trigonal AlBN$_2$ (P3m1), under biaxial strain of -0.5% in the (0001) plane / PBEsol / lowest optical phonon at the zone centre (negative if imaginary) 301.1 cm⁻¹ / mean lattice thermal conductivity at 300 K 40.49 W/(m K) / lattice thermal conductivity across the c axis at 300 K 36.03 W/(m K) / lattice thermal conductivity along the c axis at 300 K 49.40 W/(m K) / mean lattice thermal conductivity at 300 K with a single isotope of each element 40.93 W/(m K)
tetragonal MgCu$_2$GeSe$_4$ (I$\bar{4}$) / r2SCAN / lowest optical phonon at the zone centre (negative if imaginary) 60.18 cm⁻¹